DFT results

Ta₃CuO₈ (space group P1̄, triclinic) / r2SCAN meta-GGA / density 7.47 g/cc / formation energy with respect to competing phases 18 meV/atom / cohesion energy 6.96 eV per atom
lithium gallium ditelluride (LiGaTe₂) (space group P4̄m2, tetragonal) / r2SCAN+rVV10 / density 4.73 g/cc / cohesion energy 3.11 eV per atom
HgTl₂S₂ (space group P1̄, triclinic) / r2SCAN meta-GGA / density 7.67 g/cc / formation energy with respect to competing phases 26 meV/atom / cohesion energy 2.44 eV per atom
In₄BaTe₇ (space group P4/mbm, tetragonal) / r2SCAN+rVV10 / density 6.31 g/cc / formation energy with respect to competing phases 121 meV/atom / cohesion energy 3.14 eV per atom
GaAuZn₂Te₄ (space group I4̄2m, tetragonal) / r2SCAN meta-GGA / density 6.44 g/cc / formation energy with respect to competing phases 21 meV/atom / cohesion energy 2.70 eV per atom
germanium(II) sulfide (GeS) (space group R3̄m, rhombohedral) / r2SCAN+D4 / density 4.06 g/cc / formation energy with respect to competing phases 40 meV/atom [lab value: GeS (amorphous): density = 3.31 g/cm³]
VTaLaBaO₆ (space group Pc, monoclinic) / r2SCAN+U / density 7.53 g/cc
Al₅Nb (space group R32, rhombohedral) / DFT (PBEsol) / density 3.93 g/cc / formation energy with respect to competing phases 47 meV/atom / density of states at the Fermi level 0.22 per eV per atom
Mg₂Sr₂As₃ (space group C2/m, monoclinic) / r2SCAN+rVV10 / density 4.14 g/cc / formation energy with respect to competing phases 26 meV/atom / cohesion energy 3.56 eV per atom
MoNbN (space group I4₁md, tetragonal) / r2SCAN meta-GGA / density 8.93 g/cc / formation energy with respect to competing phases 212 meV/atom / cohesion energy 6.30 eV per atom / density of states at the Fermi level 0.35 per eV per atom
KSbTe (space group P2₁/m, monoclinic) / r2SCAN+rVV10 / density 4.23 g/cc / formation energy with respect to competing phases 72 meV/atom / cohesion energy 2.73 eV per atom / density of states at the Fermi level 0.02 per eV per atom
GaSiPN4 (space group Cc) / r2SCAN meta-GGA / density 4.04 g/cc / formation energy with respect to competing phases 38 meV/atom / cohesion energy 5.11 eV per atom
antimony(III) phosphate (SbPO₄) (space group I4₁/amd, tetragonal) / r2SCAN meta-GGA / density 4.79 g/cc / formation energy with respect to competing phases 135 meV/atom / cohesion energy 4.77 eV per atom [lab value: SbPO4 (P21/m): density = 4.45 g/cm³ (X-ray density)]
BeRh₃Mg₂ (space group Cmmm, orthorhombic) / r2SCAN meta-GGA / density 7.58 g/cc / cohesion energy 4.38 eV per atom / density of states at the Fermi level 0.554 per eV per atom
germanium diphosphide (GeP₂) (space group P3̄m1, trigonal) / optB86b-vdW / density 4.54 g/cc / formation energy with respect to competing phases 158 meV/atom / density of states at the Fermi level 0.43 per eV per atom
In₂SbTe (space group P4/mmm, tetragonal) / r2SCAN+rVV10 / density 6.98 g/cc / formation energy with respect to competing phases 67 meV/atom / cohesion energy 2.90 eV per atom / density of states at the Fermi level 0.30 per eV per atom